Computed values

| compound | symmetry | system | theory | remark | result |
|---|---|---|---|---|---|
| vacant O site near the interface of the Hf₀.₅Zr₀.₅O₂/SiO₂ stack on the (001) face of Si | - | 2.6 Å into the amorphous SiO2 from interface 4, the lower (001) face of Si against SiO2, at a site bonded to 2 Si | TASK | one site in one model; one charge is only metastable; includes a wider rearrangement of the stack; not converged with the cell's size; the same calculation in HSE06 missed its lab check | +1/0 trap level above the silicon valence band edge -0.58 eV |
| Mg/W-codoped HfO₂ in the antipolar Pbca phase, 3.12 cation% Mg and 3.12 cation% W | - | stress-free, one quasi-random Hf30MgWO64 cell | r2SCAN+rVV10 | - | effective coordination number of oxygen 3.4; average bond length of O 2.122 Å |
| m-HfO₂ | - | carbon-niobium pair (C_O–Nb_Hf), charge +2, spin 1/2, on the O site with 3 Hf at a mean 2.08 Å, about C1 symmetry, nucleus: C with 1 O at 1.40 Å, 1 Nb at 2.02 Å and 1 Hf at 2.30 Å, part of the defect and with the most spin | r2SCAN on HSE06 geometries | - | ∫(ρ↑ − ρ↓) dV over the atom's Voronoi cell 0.636 electrons |
| bare rutile GeO₂(110) | - | ordered monolayer of the phosphonic acid C10H6F17O3P (R-PO(OH)2 → RPO3H* + H*, R = 1H,1H,2H,2H-perfluorodecyl, H* on a surface anion), 2.8 molecules per nm², 1 per cell | rev-vdW-DF2 | this kind of calculation missed its lab check; sensitive to the slab's thickness | adlayer thickness from the outermost atom of the uncoated surface to that of the adsorbates, disregarding hydrogen 12.1 Å |
| bare WC(0001), ending in W | - | ordered monolayer of the phosphonic acid C12H27O3P (R-PO(OH)2 → RPO3H* + ½ H2, R = dodecyl), 3.9 molecules per nm², 2 per cell | rev-vdW-DF2 | this kind of calculation missed its lab check | adlayer thickness from the outermost atom of the uncoated surface to that of the adsorbates, disregarding hydrogen 14.0 Å |
| gallium arsenide (GaAs) | - | interstitial iron atom (Feᵢ), charge +2, spin 2, about C3v symmetry, nucleus: Ga with 4 As at 2.43 to 2.55 Å, 5.02 Å from the atom with the most spin, mean of 3 alike | HSE06 | - | ∫(ρ↑ − ρ↓) dV over the atom's Voronoi cell 0.018 electrons; s-projected spin magnetization within the atom's PAW sphere 0.001 electrons; p-projected spin magnetization within the atom's PAW sphere 0.013 electrons; d-projected spin magnetization within the atom's PAW sphere 0.003 electrons |
| conversion of adsorbed AlH₂ and adsorbed NiCl₂ into adsorbed AlH₂Cl and adsorbed NiCl on Al-terminated NiAl(100) | - | - | r2SCAN+rVV10//rev-vdW-DF2 | the same calculation in rev-vdW-DF2 missed its lab check | Ea relative to separately adsorbed reactants 0.33 eV |
| bare Rh(111) | - | ordered monolayer of the amine C12H27N (R-NH2 → RNH2*, R = dodecyl), 4.6 molecules per nm², 2 per cell | rev-vdW-DF2 | this kind of calculation missed its lab check | adlayer thickness from the outermost atom of the uncoated surface to that of the adsorbates, disregarding hydrogen 14.6 Å |
| pseudomorphic Al0.25Ga0.75N on GaN(0001) | - | N atom (bonded to 4 Ga at 1.93 to 1.97 Å; 4.2 Å from the defect's centre; 1.6 Å into the GaN from the interface at the Ga face (0001) of GaN) at an N vacancy with added H (charge 0; 0.9 Å into the GaN from the interface at the Ga face (0001) of GaN) in a stack | HSE06 ΔSCF | atoms' shifts narrowly missed their lab check; one small model of the interface; the alloy is an ordered stand-in | EB(N 1s) − ⟨EB⟩(N 1s inside defect-free GaN) -0.19 eV |
| bulk ScF₃ crystal | Pm-3m | etch reaction ScF3(s) + 3 Hdmae(g) → Sc(dmae)3(g) + 3 HF(g) (dmae = 2-dimethylaminoethoxide) | r2SCAN+rVV10 | - | overall ΔE per removed atom 3.63 eV |
| gaseous ZrCl3(dmae)⁺ | - | doublet, rearranged, cation of: trichloro(2-dimethylaminoethoxo)zirconium | ωB97X-D3(BJ) | - | zero-point energy 4.022 eV |
| Si | Fd3̄m | Hf_Si at the 90° Shockley partial, Burgers vector 1/6⟨112⟩, line along ⟨110⟩, glide plane (111), core structure: glide set, with the single-period reconstruction, one defect per 15.4 Å of line | r²SCAN | - | distance between hafnium and its closest atom in the bulk, charge 0 2.58 Å; net charge on the hafnium atom from Löwdin population analysis, for the bulk defect with total charge 0 0.87 e; defect-induced volume change upon relaxation in the bulk, charge 0 14.7 Å3 |
| clean (101̄0) facet of GaN | - | ordered monolayer of the carboxylic acid C7HF5O2 (R-COOH → RCOO* + H*, R = pentafluorophenyl, H* on a surface anion), 4.06 molecules per nm², 2 per cell | BEEF-vdW on rev-vdW-DF2 geometries | not checked against measurements | average reaction energy per adsorbate (uncoated surface and gas as reference, negative = favourable) -3.37 eV |
| N on O's site near the interface of amorphous SiO2 on amorphous InGaZnO4 | - | 0.8 Å into the amorphous InGaZnO4 from interface 1, at a site bonded to 1 Ga + 1 In + 1 Si, Fermi level at the VBM of amorphous InGaZnO4, against N2 molecules and O2 molecules | HISS | one site in one model; includes a wider rearrangement of the stack; not checked against measurements | E^f (q = +1) 2.60 eV |
| dissociation of adsorbed SiH₄ into adsorbed SiH₃ and adsorbed H on the Si-terminated (011) surface of PtSi (b < a < c setting) precovered with 17.7 Pt per nm² | - | 1.58 nm² cell | r2SCAN+rVV10//rev-vdW-DF2 | the same calculation in rev-vdW-DF2 missed its lab check on clean surfaces' barriers; the saddle has no imaginary mode on a rigid slab | transition-state energy referenced to the vapour-phase reactant -0.29 eV |
| initially clean Mo(100) with 2.5 Cl atoms added per nm² | - | recoil ejection of MoCl from the surface, kick along the outward normal to the group MoCl as a whole with ligands that it shared with its neighbours, which has 9 Mo-Mo and 1 Cl-Mo bonds to the surface and whose Mo lies 2.12 Å below the highest atom, 0.79 nm² cell at 0 K, one trajectory after a recoil of 8.093 eV | r2SCAN molecular dynamics | - | peak restoring force F_max on MoCl 4.11 eV/Å; height gain of the MoCl at peak restoring force 0.62 Å; MoCl desorption angle, measured from the normal as it comes clear 34 deg; lateral center-of-mass kinetic energy of MoCl upon detachment from the surface 0.17 eV; internal kinetic energy of MoCl at the moment of escape 0.24 eV; slab kinetic energy at the moment of MoCl escape 0.27 eV |
| hydroxylated anatase TiO₂(001) at a terminal OH coverage of 4.7 nm⁻² | - | C atom (in C12H21O2Ti; bonded to 3 C and Ti; one of 5 alike) of the adsorbed product of the step O-H* + Ti(C5Me5)(OMe)3 → O-Ti(C5Me5)(OMe)2* + MeOH, coverage 0.78 per nm² | r2SCAN+rVV10 | the real surface's full reconstruction is left out; the product may have lower forms | shortest C–C bond length 1.41 Å; longest C-C bond distance 1.49 Å; bond length d(C-Ti) 2.38 Å; vertical position with respect to the top non-H surface atom prior to adsorption 3.4 Å |
| adsorbate-free Al(111) surface | - | ordered monolayer of the phosphonic acid C8H19O3P (R-PO(OH)2 → RPO3* + H2, R = octyl), 4.15 molecules per nm², 2 per cell | BEEF-vdW on rev-vdW-DF2 geometries | not checked against measurements | surface work function prior to functionalisation 4.27 eV |
| Zn-Hf co-doped wurtzite Al₀.₆₇Sc₀.₃₃N with 2.08% Zn and 2.08% Hf on the cation sites | - | stress-free, one quasi-random Al30Sc16HfZnN48 cell, uniform polarization reversal through the layered hexagonal structure | r2SCAN+rVV10 | - | average anion displacement relative to the cations 1.030 Å; Z* of an anion averaged over its travel -3.03 e |
| zinc-blende ZnS | F-43m | O on S's site, with the pure elements as reservoirs | HSE06 | not checked against measurements | formation energy with the Fermi level at midgap -0.55 eV; favored charge state for the Fermi level at the gap center 0.00 e; defect formation energy ΔHD,q (q = 0, EF = EV) -0.55 eV |
| amorphous In-Zn oxide (In:Zn = 2:1) | - | O atom (of a hydroxyl; neighbours In at 2.20 Å (which has 5 O), In at 2.32 Å (6 O), In at 2.41 Å (6 O); H at 1.027 Å; 1.03 Å from the defect) at an O vacancy holding two H (charge +2; as one H on metal and a hydroxyl; the missing O was bonded to 2 In and 2 Zn; nearest metals Zn at 2.2 Å, In at 2.2 Å, Zn at 2.3 Å, In at 2.6 Å and In at 2.9 Å) | LAK ΔSCF on r2SCAN geometries | a learned potential made the glass; includes a lasting rearrangement of the glass; without the cell's charged background, about 0.2 eV higher per unit of positive charge | O 1s BE shift vs. mean O BE of the defect-free film 1.29 eV |
| H_i near the a-Al₂O₃/a-SiO₂ interface | - | 2.6 Å into the amorphous Al2O3 from interface 1, bonded to 1 O at charge +1, bonded to 2 Al at charge -1 | HSE06 | one site in one model; its depth differs with its charge; this method missed its lab check; includes rebonding | configuration coordinate displacement ΔQ for the +1/-1 transition 13.2 amu^½ Å |
| Cl-covered Ta(110) (3.3 Cl atoms per nm² on the terrace) | - | etch step *TaOCl + *Cl → TaOCl2(g) (the Ta is an adatom, and takes Cl from the terrace), 1.23 nm² cell | RPBE//r2SCAN+rVV10 | not checked against measurements; a higher saddle may lie on the way; the open-shell product is less sure | max_(i<j) (Ej − Ei) along the reaction path, including desorption 3.43 eV |
| Au(111) slab, initially bare, with O surface coverage of 27.5 atoms per square nanometre | - | reaction O(g) → O(surface), 0.87 nm² cell | RPBE//r2SCAN+rVV10 | r2SCAN+rVV10 missed its lab check; a rebuilt layer, which a real surface needn't reach | average reaction energy from zero to this coverage -2.63 eV |
| silylated α-cristobalite SiO₂(101) (OSiMe3 coverage 2.4 nm⁻², OH coverage 2.4 nm⁻²) | - | band of the antisymmetric C-H stretch of CH3 bonded to Si (4 modes per cell) at the reacting site before the step O-H* + SiMe3(NMe2) → O-SiMe3* + HNMe2, 1.6 nm² cell | rev-vdW-DF2 | one of several forms of this termination | ⟨d⟩ of the stretching bonds 1.102 Å |
| w-Al₀.₆₇Sc₀.₃₃N(0001) capacitor (Mo(110) electrodes, shorted, V = 0) | - | 8 cation planes thick, ordered alloy with zigzag chains of the rarer cation, bcc Mo strained to fit the film, abrupt single-domain model, with Al in place of the metal of the electrode's first plane at its top interface, at the top electrode | spin-polarized r2SCAN+rVV10 on geometries relaxed without spin | the same calculation in r2SCAN+rVV10 missed its lab check; an electrode reconstructed; includes any change in the interface's bonding | ΔΦB for electrons (P away from electrode − P toward electrode) -0.65 eV |
| single W adatom on Cu(111) with 0.25 ML Al substituted into the top layer | - | - | transition-state theory on r2SCAN+rVV10 | not checked against measurements; functionals disagree on its spin; the added element's arrangement is assumed | jump rate per path along the easiest diffusion direction at 25 °C 2e+08 s⁻¹; jump rate per path along the easiest diffusion direction at 100 °C 1.1e+09 s⁻¹; jump rate per path along the easiest diffusion direction at 250 °C 8.5e+09 s⁻¹; jump rate per path along the easiest diffusion direction at 400 °C 2.6e+10 s⁻¹ |
| monoclinic ZrO₂ | P2₁/c | niobium-strontium pair (Nb_Zr–Sr_Zr), charge 0, spin 1/2, about C1 symmetry | HSE06 | this charge is never the stable one | N↑ − N↓ summed over all Nb atoms 0.00 electrons; N↑ − N↓ summed over all O atoms 1.02 electrons; N↑ − N↓ summed over all Sr atoms 0.02 electrons; N↑ − N↓ summed over all Zr atoms -0.03 electrons |
| bare ruthenium (0001) substrate | - | band of the symmetric Ru-N stretch of N bonded to two C and two Ru (mixed with the Ru-C stretch of CH2 bonded to N and Ru; one mode per cell) at the reacting site after the step NMe2* → MeN=CH2* + H* (earlier: NMe2 is adsorbed alone), 1.0 nm² cell | PBEsol | not checked against measurements; the product may have lower forms | IIR per cell (E ⊥ surface) 0.1 km/mol |
| amorphous In-Ga-Zn oxide (In:Ga:Zn = 2:1:3) | - | Zn atom (bonded to 4 O; 3.97 Å from the defect) at an O vacancy (charge +2; the missing O was bonded to 1 Ga and 3 Zn; nearest metals Zn at 2.2 Å, Ga at 2.2 Å, Zn at 2.2 Å, Zn at 2.6 Å and Ga at 3.2 Å) | r²SCAN | not checked against measurements; a learned potential made the glass; includes a lasting rearrangement of the glass; without the cell's charged background, about 0.2 eV higher per unit of positive charge; with the core hole its sign may differ | initial-state contribution to the Zn 1s binding energy shift from the average over Zn atoms in the defect-free film -0.14 eV; defect-induced initial-state shift in the Zn 1s binding energy of the same atom -0.34 eV |
| Hf₂Si₂O₅N₂ with an amorphous structure | - | reaction Hf-N + HCl → Hf-Cl + H-N of one molecule with one Hf-N bond, at one 2.55 Å bond picked as typical, with the attacked Hf bonded to 3 N and 3 O, and the leaving N to 2 Si and 2 Hf at angles of 94°, 97° and 132° to the bond | rev-vdW-DF2 on r2SCAN+rVV10 geometries | the same calculation in r2SCAN+rVV10 missed its lab check on reaction energies; a learned potential made the glass; other bonds change too; the search is unsure in glasses with a metal; the molecule falls apart with no barrier; the attacked bond doesn't fully break; includes a lasting rearrangement of the glass | ΔEr with respect to the isolated gas molecule and the empty glass host (exothermic if < 0) 0.14 eV |
| gaseous GeH(NH2) | - | name: amidohydridogermanium | binary-encounter-Bethe (BEB) theory on G0W0 levels//ωB97X-D3(BJ) | this method missed its lab check | peak electron-impact TICS 7.24 Å² |